DFT results

Q: What does r2SCAN shifted to the HSE06 gap give for Al(TeO3)F [P21/c, No. 14]?
A: The onset of direct absorption at 1 per μm is 5.50 eV, the calculated onset above band gap is 0.01 eV, the onset of direct absorption at 10 per μm is 5.72 eV, the direct absorption at 589 nm is 0.00 per μm and the efficiency of an ideal solar cell 0.5 μm thick by direct absorption is 0.0 %.

Q: What does r2SCAN+rVV10 shifted to the HSE06 gap give for Mn2SCl2 [P-3m1, No. 164]?
A: The onset of direct absorption at 1 per μm is 4.24 eV, the calculated onset above band gap is 0.44 eV, the onset of direct absorption at 10 per μm is 4.32 eV, the direct absorption at 589 nm is 0.00 per μm and the efficiency of an ideal solar cell 0.5 μm thick by direct absorption is 0.0 %.

Q: What does r2SCAN shifted to the HSE06 gap give for BaSr2Y6O12 [P-6]?
A: The onset of direct absorption at 1 per μm is 5.10 eV, the calculated onset above band gap is 0.67 eV, the onset of direct absorption at 10 per μm is 6.24 eV, the direct absorption at 589 nm is 0.00 per μm and the efficiency of an ideal solar cell 0.5 μm thick by direct absorption is 0.0 %.

Task: estimate the r2SCAN+rVV10 shifted to the HSE06 gap result for C3H5N5 [P21/c, No. 14].
Answer: onset of direct absorption at 1 per μm 5.18 eV, calculated onset above band gap 0.26 eV, onset of direct absorption at 10 per μm 5.24 eV, direct absorption at 589 nm 0.00 per μm and efficiency of an ideal solar cell 0.5 μm thick by direct absorption 0.0 %

Task: estimate the r2SCAN+U shifted to the HSE06 gap result for La2MgVO6 [P21/c, No. 14].
Answer: onset of direct absorption at 1 per μm 3.16 eV, calculated onset above band gap 0.36 eV, onset of direct absorption at 10 per μm 4.67 eV, direct absorption at 589 nm 0.00 per μm and efficiency of an ideal solar cell 0.5 μm thick by direct absorption 1.5 %

Q: What does r2SCAN+rVV10 shifted to the HSE06 gap give for KTlAl2Cl8 [R-3, No. 148]?
A: The onset of direct absorption at 1 per μm is 6.61 eV, the calculated onset above band gap is 0.06 eV, the onset of direct absorption at 10 per μm is 6.65 eV, the direct absorption at 589 nm is 0.00 per μm and the efficiency of an ideal solar cell 0.5 μm thick by direct absorption is 0.0 %.

Q: What does r2SCAN+rVV10 shifted to the HSE06 gap give for Sr7Br2Cl12 [P-6, No. 174]?
A: The onset of direct absorption at 1 per μm is 6.09 eV, the calculated onset above band gap is 0.03 eV, the onset of direct absorption at 10 per μm is 6.58 eV, the direct absorption at 589 nm is 0.00 per μm and the efficiency of an ideal solar cell 0.5 μm thick by direct absorption is 0.0 %.

Q: What does r2SCAN shifted to the HSE06 gap give for Na2CdSiO4 [I-4, No. 82]?
A: The onset of direct absorption at 1 per μm is 4.64 eV, the calculated onset above band gap is 0.53 eV, the onset of direct absorption at 10 per μm is 5.25 eV, the direct absorption at 589 nm is 0.00 per μm and the efficiency of an ideal solar cell 0.5 μm thick by direct absorption is 0.0 %.

Task: estimate the r2SCAN+rVV10 shifted to the HSE06 gap result for B4O5F2 [C2/m].
Answer: onset of direct absorption at 1 per μm 7.32 eV, calculated onset above band gap 0.13 eV, onset of direct absorption at 10 per μm 8.43 eV, direct absorption at 589 nm 0.00 per μm and efficiency of an ideal solar cell 0.5 μm thick by direct absorption 0.0 %

Q: What does r2SCAN shifted to the HSE06 gap give for Tl4Zn3F10 [I4/mmm, No. 139]?
A: The onset of direct absorption at 1 per μm is 4.88 eV, the calculated onset above band gap is 0.07 eV, the onset of direct absorption at 10 per μm is 5.03 eV, the direct absorption at 589 nm is 0.00 per μm and the efficiency of an ideal solar cell 0.5 μm thick by direct absorption is 0.0 %.

Q: What does r2SCAN+rVV10 shifted to the HSE06 gap give for Ba2CuO2I [P21/m, No. 11]?
A: The onset of direct absorption at 1 per μm is 4.00 eV, the calculated onset above band gap is 0.10 eV, the onset of direct absorption at 10 per μm is 4.70 eV, the direct absorption at 589 nm is 0.00 per μm and the efficiency of an ideal solar cell 0.5 μm thick by direct absorption is 0.0 %.

Task: estimate the r2SCAN+U shifted to the HSE06 gap result for Gd3YFe4O12 [Pm].
Answer: onset of direct absorption at 1 per μm 3.72 eV, calculated onset above band gap 0.08 eV, onset of direct absorption at 10 per μm 3.94 eV, direct absorption at 589 nm 0.00 per μm and efficiency of an ideal solar cell 0.5 μm thick by direct absorption 0.5 %